Calculated properties

According to r2SCAN+rVV10, a Cl atom (in CH3AlCl; bonded to Al) of reacted AlMe2Cl (split into CH3AlCl2 (with Cl from the slab, on Cl) and CH3 (on Si)) on (100)-oriented Si0.5Ge0.5 in the 2×1 dimer reconstruction with one chemisorbed Cl at every dimer atom (coverage 0.82 per nm²) (remark: one random arrangement of the alloy; other products may be lower) has a Cl–Al bond length of 2.12 Å and a height above the topmost non-hydrogen atom of the adsorbate-free surface of 2.4 Å.